Simulation summary

[DFT-HSE06] Pd3AgCu2 (P-3m1, #164): computed band gap = 0.00 eV
[DFT (LDA)] Cd2ZnS2Te(11-20) slab (P3m1, #156), t_film = 6.2 Å (remark: doubtful: it includes the strain energy of another functional's geometry): surface energy γ = 0.45 J/m2
[MACE-MPA-0 (machine-learned potential)] ZrIrP (P31m), Ni substituting for Ir, 1 in 9: ΔE_sub = 0.17 eV
[BEEF-vdW] Sr5Pt2Sn (Fmmm, #69), Ni_Pt, 1 out of 8 (remark: doubtful: it includes the strain energy of another functional's geometry): ΔE_sub = 1.90 eV